- CHf4N [No. 65]: r2SCAN mean density of states in a window of roughly ±0.2 eV centred on EF 0.416 states/eV per atom
- Ga4TaV3 [No. 8]: HSE06 average volume per atom 14.5 Å^3/atom
- CsKNa2Te2 [No. 99], (110) plane strained biaxially by +2.4%, remaining dimensions unchanged: PBEsol frequency of the lowest Γ-point optical mode (negative values denote imaginary frequencies) 45.35 cm^-1
- Sn2Ge3Se2Te3 [R3m]: GW (G0W0@r²SCAN) calculated lowest direct band-gap energy E_dir 0.658 eV
- Ti2Ni3 [C2/m]: PBEsol (remark: without LO-TO splitting) top zone-centre optical mode 299 cm^-1
- chalcopyrite CuInTe2: HSE06 calculated electronic band gap 1.03 eV; vs experiment: band gap 0.95 eV (chalcopyrite, 298 K)
- Br2Cl2In2Se [No. 69]: r2SCAN average volume per atom 32.7 Å^3/atom
- Mo8W [No. 139]: EAM (force field) average volume per atom 15.7 Å^3/atom
- Hf2RuPd [Fm-3m]: PET-OMat-S (machine-learned potential) Voigt–Reuss–Hill shear modulus 37.84 GPa, Hill Young's modulus EH 105.7 GPa, C11 198.7 GPa, C12 157.5 GPa, C44 56.82 GPa, VRH Poisson's ratio 0.397
- CaPbPd2 [No. 71]: BEEF-vdW mean density of states in a window of roughly ±0.4 eV centred on EF 0.472 states/eV per atom
- Ba2S4Sn [No. 11]: r²SCAN+SOC harmonic average of the effective mass of holes over crystal directions 0.655 m_0
- B3Mo [No. 166]: PBEsol ΔHf -0.35 eV per atom
- Al6Si5 [No. 167]: PBEsol frequency of the lowest Γ-point optical mode (negative values denote imaginary frequencies) 60.01 cm^-1
- Ti3Mo2Ge3C8 [P3m1]: HSE06 calculated electronic band gap 0.00 eV
- CSi7 [No. 121]: r2SCAN cell parameter a 5.173 Å, lattice constant c 10.24 Å, D_calc 2.527 g/cm³, average nearest-neighbor distance 2.096 Å
- Nb5Rh [No. 10]: HISS mean density of states in a window of roughly ±0.4 eV centred on EF 0.627 states/eV per atom
- BC3Zr3 [No. 123]: HISS C33 557.9 GPa, C44 119.2 GPa, VRH Poisson's ratio 0.218, longitudinal wave velocity of the polycrystalline aggregate 8.301 km/s, speed of sound (shear waves, polycrystal) 4.986 km/s, θD from elastic constants 713.9 K
- AgC2N3 [Cmcm]: MACE-MPA-0+D3(BJ) (machine-learned potential) (remark: doubtful: it relaxed to a cell whose proportions differ from the given one's by over 8%; without LO-TO splitting) top zone-centre optical mode 2345 cm^-1
- CdGeLi2S3Se [No. 8]: r2SCAN (remark: doubtful) harmonic average of the effective mass of holes over crystal directions 1.474 m_0
- Hf3NZr [No. 221]: HSE06 VRH Poisson's ratio 0.261, longitudinal wave velocity of the polycrystalline aggregate 4.779 km/s, speed of sound (shear waves, polycrystal) 2.719 km/s, θD from elastic constants 340.9 K
- Al6IrSi2 [No. 189]: rVV10 ΔHf -0.22 eV per atom
- Fe3Ge [No. 223]: PBEsol frequency of the lowest Γ-point optical mode (negative values denote imaginary frequencies) 114.5 cm^-1
- CaF6Si [No. 225]: SevenNet-0 (machine-learned potential) Voigt–Reuss–Hill shear modulus 25.34 GPa, Hill Young's modulus EH 66.72 GPa, C11 149.9 GPa, C12 16.05 GPa, C44 11.40 GPa, VRH Poisson's ratio 0.317
- InAl5N4As2 [R3], +1.6% biaxial strain in the (0001) plane: evGW@r²SCAN calculated electronic band gap 2.24 eV